{"formula": "hydroxylated (-111) face of monoclinic-phase ZrO2 bearing 4.5 bridging OH groups per square nanometer", "case": "C atom (bonded to 3 H and C; C-C 1.54 Å; one of 2 alike) of intact adsorbed AlEt3, adsorbate coverage of 0.75 per nm²", "xc": "PBEsol ΔSCF on r2SCAN+rVV10 geometries", "remark": "not checked against measurements; a bond of the surface opens", "C 1s binding energy shift relative to C bonded to 3 H and C in gas-phase AlEt3 [eV]": -1.25}
{"formula": "hydroxylated β-Ga2O3(010), with 5.8 terminal OH and 5.8 bridging OH per nm²", "case": "C atom (in C4H13N2OSn; bonded to 3 H and N; one of 4 alike) of the adsorbed product of the step O-Sn(NMe2)3* + H2O → O-Sn(NMe2)2(OH)* + HNMe2 (earlier: Sn(NMe2)4 binds at O-H and loses NMe2 as HNMe2), coverage 0.73 per nm²", "xc": "HSE06 ΔSCF on r2SCAN+rVV10 geometries", "remark": "not checked against measurements; the product may have lower forms", "ΔBE(C 1s) relative to C bound to 3 H and N in TDMASn vapor [eV]": -0.08}
{"formula": "hydroxylated anatase TiO2(001), with 4.7 terminal OH per nm²", "case": "C atom (bonded to 3 H and N; one of 4 alike) of intact adsorbed SiMe2(NMe2)2, coverage 0.78 per nm²", "xc": "r2SCAN ΔSCF on r2SCAN+rVV10 geometries", "remark": "not checked against measurements; the real surface's full reconstruction is left out; at best metastable, as a reacted form is lower", "C 1s binding energy shift relative to C bonded to 3 H and one N in gas-phase SiMe2(NMe2)2 [eV]": -0.52, "C 1s core-level shift in the initial-state approximation, referenced to C bonded to 3 H and N in gaseous Me2Si(NMe2)2 [eV]": 0.87, "final-state (FS) component of the C 1s core-electron binding energy shift from C coordinated by 3 H and one N in gas-phase bis(dimethylamino)dimethylsilane (BDMADMS) [eV]": -1.39}
{"formula": "AlN(0001) with 75% F coverage relative to the top-layer Al sites", "case": "C atom (bonded to H and 2 C) of intact adsorbed acetylacetone (enol), adsorbate coverage of 1.00 per nm²", "xc": "r2SCAN ΔSCF on r2SCAN+rVV10 geometries", "remark": "not checked against measurements; the slab has an unscreened polarization field; a bond of the surface opens", "chemical shift ΔE_b of the C 1s photoelectron line, taking C attached to H and 2 other C in gaseous acetylacetone as zero [eV]": 0.73, "initial-state part of the C 1s shift (relative to C bonded to H and 2 C in gaseous Hacac) [eV]": 1.77, "final-state (screening) part of the C 1s shift (relative to C bonded to H and 2 C in gaseous Hacac) [eV]": -1.04}
{"formula": "bare (0001) β-Si3N4", "case": "C atom (bonded to 2 O, and to N of the surface) of intact adsorbed CO2, adsorbate coverage of 0.67 per nm²", "xc": "HSE06 ΔSCF on r2SCAN+rVV10 geometries", "remark": "not checked against measurements; the surface is metastable, as it has a lower form; less sure, as electrons probably drifted into a level that the hole pulls down", "C 1s CLS relative to C coordinated to 2 O in an isolated CO2 molecule [eV]": -1.96}
{"formula": "TiN(111), with a full layer of NH in the places of the next N", "case": "C atom (bonded to 3 F and C; C-F 1.34 to 1.37 Å, C-C 1.49 Å) of intact adsorbed hexafluoroacetylacetone (enol), coverage 1.08 per nm²", "xc": "RPBE ΔSCF on r2SCAN+rVV10 geometries", "remark": "not checked against measurements; an idealized termination; a bond of the surface opens", "core-level C 1s binding-energy shift (relative to C bonded to 3 F and C in gaseous Hhfac, 1.32, 1.34, 1.35 and 1.54 Å from its heavy neighbours, after adding the adsorbate-free surface's work function) [eV]": -3.84}
{"formula": "hydroxyl-covered m-HfO2(-111) with terminal OH at 2.3/nm², bridging OH at 2.3/nm² and H2O at 2.3/nm²", "case": "C atom (in C8H24N4Ta; bonded to 3 H and N; one of 8 alike) of the adsorbed product of the step O-H* + Ta(NMe2)5 → O-Ta(NMe2)4* + HNMe2, adsorbate coverage of 0.76 per nm²", "xc": "r2SCAN ΔSCF on r2SCAN+rVV10 geometries", "remark": "not checked against measurements; the product may have lower forms", "core-level C 1s binding-energy shift relative to C bonded to 3 H and N in gaseous Ta(NMe2)5 [eV]": -0.64, "initial-state part of the C 1s shift (relative to C bonded to 3 H and N in gaseous Ta(NMe2)5) [eV]": 0.34, "final-state (screening) part of the C 1s shift (relative to C bonded to 3 H and N in gaseous Ta(NMe2)5) [eV]": -0.98}
{"formula": "amorphous Al2O3 surface with OH at an areal density of 7.2 nm⁻²", "case": "C atom (in a molecule with no bond to the surface; bonded to 2 H and 2 C; one of 2 alike) of intact adsorbed tricarbonyl(1,3-cyclohexadiene)ruthenium, adsorbate coverage of 0.90 per nm²", "xc": "HSE06 ΔSCF on r2SCAN+rVV10 geometries", "remark": "not checked against measurements; one small patch, and a learned potential made the glass; the surface is metastable, as it has a lower form", "core-level C 1s binding-energy shift (relative to C bonded to 2 H and 2 C in gaseous Ru(chd)(CO)3) [eV]": -0.63}
{"formula": "clean Cu(111)", "case": "C atom (bonded to H, O and 2 C; C-O 1.42 Å, C-C 1.52 Å) of intact adsorbed Ti(OiPr)4, adsorbate coverage of 0.67 per nm²", "xc": "r2SCAN ΔSCF on r2SCAN+rVV10 geometries", "remark": "not checked against measurements; the hole is probably overscreened in this small cell; a charge-transfer final state, so the main line may lie higher", "core-level C 1s binding-energy shift (relative to C bonded to H, O and 2 C in gaseous Ti(OiPr)4, after adding the adsorbate-free surface's work function) [eV]": 1.06, "final-state (screening) part of the C 1s shift (relative to C bonded to H, O and 2 C in gaseous Ti(OiPr)4, after adding the adsorbate-free surface's work function) [eV]": -1.20}
{"formula": "amorphous SiO2 surface with OH at an areal density of 4.1 nm⁻²", "case": "C atom (in C12H33HfN4; bonded to 3 H and C; C-C 1.52 Å) of reacted Hf(NEtMe)4 (turned into C12H33HfN4 (with H from the slab, on O)), adsorbate coverage of 0.69 per nm²", "xc": "r2SCAN ΔSCF on r2SCAN+rVV10 geometries", "remark": "not checked against measurements; one small patch, and a learned potential made the glass; the surface is metastable, as it has a lower form; other products may be lower", "ΔBE(C 1s) vs. C bonded to 3 H and 1 C in Hf(NEtMe)4(g) [eV]": 0.03}
{"formula": "Si0.5Ge0.5(100)(2×1) surface with one hydrogen atom bonded to each end of every dimer", "case": "C atom (in C4H10AlO; bonded to 3 H and Al) of the adsorbed product of the step Si-H* + AlMe2(OiPr) → Si-AlMe(OiPr)* + CH4, adsorbate coverage of 0.82 per nm²", "xc": "r2SCAN ΔSCF on r2SCAN+rVV10 geometries", "remark": "not checked against measurements; one random arrangement of the alloy; the product may have lower forms", "C 1s core-level shift with respect to C bound to 3 H and Al in gaseous dimethylaluminum isopropoxide [eV]": -1.27, "initial-state part of the C 1s shift (relative to C bonded to 3 H and Al in gaseous AlMe2(OiPr)) [eV]": 0.37, "ΔBE_fs of C 1s referenced to C bonded to 3 H and Al in gaseous Me2Al(OiPr) [eV]": -1.64}
{"formula": "pristine p(2×2)-reconstructed Ge(100) with buckled dimers", "case": "C atom (in C2H6N; bonded to 3 H and N; one of 2 alike) of the adsorbed product of the step Ti(NMe2)4 → Ti(NMe2)3* + NMe2*, adsorbate coverage of 0.78 per nm²", "xc": "r2SCAN ΔSCF on r2SCAN+rVV10 geometries", "remark": "not checked against measurements; the product may have lower forms", "core-level C 1s binding-energy shift relative to C bonded to 3 H and N in gaseous Ti(NMe2)4, a mean over 8 such atoms [eV]": -0.84, "initial-state part of the C 1s shift (relative to C bonded to 3 H and N in gaseous Ti(NMe2)4, a mean over 8 such atoms) [eV]": 0.85, "final-state (screening) part of the C 1s shift (relative to C bonded to 3 H and N in gaseous Ti(NMe2)4, a mean over 8 such atoms) [eV]": -1.69}
{"formula": "bare GaN(10-10)", "case": "C atom (in C6H16NSi; bonded to 3 H and C; C-C 1.53 Å) of reacted SiH3(NiPr2) (split into C6H16NSi (on Ga and N) and H (on Ga)), coverage 1.01 per nm²", "xc": "r2SCAN ΔSCF on r2SCAN+rVV10 geometries", "remark": "not checked against measurements; other products may be lower", "C 1s core-level shift with respect to C bound to 3 H and another C in gaseous SiH3(NiPr2) [eV]": -0.53, "ΔBE_initial-state(C 1s) vs. C bonded to 3 H and C in SiH3(NiPr2)(g) [eV]": 0.81, "C 1s final-state shift vs. C with 3 H and one C as nearest neighbors in SiH3(NiPr2) vapor [eV]": -1.34}
{"formula": "4H-SiC slab with SiO2-covered polar surfaces", "case": "C atom (bonded to 1 H at 1.08 Å and 3 Si at 1.89 to 2.13 Å; 3.1 Å from the defect's centre; 0.5 Å into the amorphous SiO2 from the interface at the Si face (0001) of 4H-SiC) at interstitial H (charge -1; 0.6 Å into the amorphous SiO2 from the interface at the Si face (0001) of 4H-SiC) in a stack", "xc": "PBEsol ΔSCF on HSE06 geometries", "remark": "atoms' shifts narrowly missed their lab check; one small model of the interface; atoms move off their sites", "defect-induced shift in the C 1s binding energy of the same atom [eV]": -1.66, "C 1s binding-energy shift excluding final-state screening, vs. the same atom with no defect [eV]": -1.76, "final-state term of ΔE_B(C 1s) relative to the same atom in the defect-free model [eV]": 0.10}
{"formula": "Ir(111)-(2×2) with 0.25 ML of O in fcc sites", "case": "C atom (in C6H19N3Si; bonded to 3 H and N; one of 6 alike) of reacted SiH(NMe2)3 (rearranged), adsorbate coverage of 0.98 per nm²", "xc": "RPBE ΔSCF on r2SCAN+rVV10 geometries", "remark": "not checked against measurements; other products may be lower", "work-function-corrected C 1s BE shift (adsorbate-free surface Φ added) relative to C coordinated to 3 H and one N in tris(dimethylamino)silane (TDMAS) vapor [eV]": 0.03}
{"formula": "bare W(110)", "case": "C atom (in CH3; bonded to 3 H, and to 3 W of the surface) of the adsorbed product of the step NMe2* → NMe* + CH3* (earlier: NMe2 is adsorbed alone), coverage 0.88 per nm²", "xc": "RPBE ΔSCF on r2SCAN+rVV10 geometries", "remark": "not checked against measurements; the product may have lower forms", "core-level C 1s binding-energy shift (relative to C bonded to 3 H and N in gaseous HNMe2, after adding the adsorbate-free surface's work function) [eV]": -2.14}
{"formula": "Pt(111)-(2×2) with 0.25 ML of O in fcc sites", "case": "C atom (in C8H10O2Ru; bonded to O and Ru, and to Pt of the surface; one of 2 alike) of the adsorbed product of the step Ru(dmbd)(CO)3 → Ru(dmbd)(CO)2* + CO* (dmbd = 2,3-dimethylbutadiene), adsorbate coverage of 0.94 per nm²", "xc": "r2SCAN ΔSCF on r2SCAN+rVV10 geometries", "remark": "not checked against measurements; the program warned about the relaxation's electronic state; the product may have lower forms", "chemical shift ΔE_b of the C 1s photoelectron line, aligned to vacuum by adding the pre-adsorption work function and referred to C attached to O and Ru in gas-phase Ru(dmbd)(CO)3 [eV]": -1.53, "initial-state part of the C 1s shift (relative to C bonded to O and Ru in gaseous Ru(dmbd)(CO)3, after adding the adsorbate-free surface's work function) [eV]": 1.06, "final-state (screening) part of the C 1s shift (relative to C bonded to O and Ru in gaseous Ru(dmbd)(CO)3, after adding the adsorbate-free surface's work function) [eV]": -2.59}
{"formula": "Ru(0001) slab with H adatoms in threefold fcc sites at full monolayer coverage", "case": "C atom (in a molecule with no bond to the surface; bonded to H, 2 C and Ru; one of 8 alike) of intact adsorbed Ru(EtCp)2, adsorbate coverage of 0.99 per nm²", "xc": "r2SCAN ΔSCF on r2SCAN+rVV10 geometries", "remark": "not checked against measurements; the hole is probably overscreened in this small cell", "core-level C 1s binding-energy shift (relative to C bonded to H, 2 C and Ru in gaseous Ru(EtCp)2, a mean over 8 such atoms, after adding the adsorbate-free surface's work function) [eV]": -0.54, "final-state (screening) part of the C 1s shift (relative to C bonded to H, 2 C and Ru in gaseous Ru(EtCp)2, a mean over 8 such atoms, after adding the adsorbate-free surface's work function) [eV]": -0.96}
{"formula": "unfunctionalized (0001) face of hexagonal La2O3", "case": "C atom (in C4F3; bonded to 2 C, and to La of the surface) of reacted hexafluorobutadiene (split into 3 × F (on La) and C4F3 (on La and O)), adsorbate coverage of 0.83 per nm²", "xc": "PBEsol ΔSCF on r2SCAN+rVV10 geometries", "remark": "not checked against measurements; other products may be lower; a little less sure, as it converged slowly", "shift in C 1s binding energy relative to the C with 2 C and F neighbours in gaseous C4F6 [eV]": -4.89}
{"formula": "hydroxylated rutile SnO2(110) with 4.7 terminal and 4.7 bridging OH per nm²", "case": "C atom (in C2H8NOSn; bonded to 3 H and N; one of 2 alike) of the adsorbed product of the step (O)2Sn(NMe2)2* + H2O → (O)2Sn(NMe2)(OH)* + HNMe2 (earlier: Sn(NMe2)4 binds at O-H and loses NMe2 as HNMe2, then the grafted group loses NMe2 as HNMe2 to another O-H), adsorbate coverage of 0.78 per nm²", "xc": "PBEsol ΔSCF on r2SCAN+rVV10 geometries", "remark": "not checked against measurements; one NMe2 had taken a further hydrogen beforehand, which the equation doesn't show; the product may have lower forms", "ΔBE(C 1s) relative to C bound to 3 H and N in TDMASn vapor [eV]": 0.22}
{"formula": "clean Mo(110)", "case": "C atom (bonded to 3 H and C; one of 12 alike) of intact adsorbed Hf(OtBu)4, adsorbate coverage of 0.65 per nm²", "xc": "r2SCAN ΔSCF on r2SCAN+rVV10 geometries", "remark": "not checked against measurements", "core-level C 1s binding-energy shift (relative to C bonded to 3 H and C in gaseous Hf(OtBu)4, after adding the adsorbate-free surface's work function) [eV]": -0.51, "initial-state part of the C 1s shift (relative to C bonded to 3 H and C in gaseous Hf(OtBu)4, after adding the adsorbate-free surface's work function) [eV]": 1.70, "final-state (screening) part of the C 1s shift (relative to C bonded to 3 H and C in gaseous Hf(OtBu)4, after adding the adsorbate-free surface's work function) [eV]": -2.21}
{"formula": "Si(100)-(2×1) with two H atoms per dimer, one at each end", "case": "C atom (in C9H17N2Zr; bonded to H, 2 C and Zr; one of 5 alike) of the adsorbed product of the step Si-H* + ZrCp(NMe2)3 → Si-Zr(C5H5)(NMe2)2* + HNMe2, adsorbate coverage of 0.85 per nm²", "xc": "r2SCAN ΔSCF on r2SCAN+rVV10 geometries", "remark": "not checked against measurements; the product may have lower forms", "C 1s binding energy shift with respect to C bonded to H, 2 C and Zr in the free CpZr(NMe2)3 molecule [eV]": -0.13, "initial-state part of the C 1s shift (relative to C bonded to H, 2 C and Zr in gaseous ZrCp(NMe2)3) [eV]": 1.03, "final-state (screening) part of the C 1s shift (relative to C bonded to H, 2 C and Zr in gaseous ZrCp(NMe2)3) [eV]": -1.16}
{"formula": "bare GaAs(110)", "case": "C atom (bonded to 3 H and N; one of 2 alike) of intact adsorbed HNMe2, coverage 0.74 per nm²", "xc": "r2SCAN ΔSCF on r2SCAN+rVV10 geometries", "remark": "not checked against measurements", "C 1s core-level shift (CLS) vs. C bonded to 3 H and N in gas-phase HNMe2 [eV]": -0.25, "initial-state part of the C 1s shift (relative to C bonded to 3 H and N in gaseous HNMe2) [eV]": 1.57, "final-state (screening) part of the C 1s shift (relative to C bonded to 3 H and N in gaseous HNMe2) [eV]": -1.82}
{"formula": "clean In2O3(111) (bixbyite, space group Ia-3)", "case": "C atom (bonded to H, O and 2 C) of intact adsorbed iPrOH, adsorbate coverage of 0.56 per nm²", "xc": "HSE06 ΔSCF on r2SCAN+rVV10 geometries", "remark": "not checked against measurements", "ΔE_B(C 1s) relative to C(H, O, 2 C) in gaseous iPrOH [eV]": -0.16}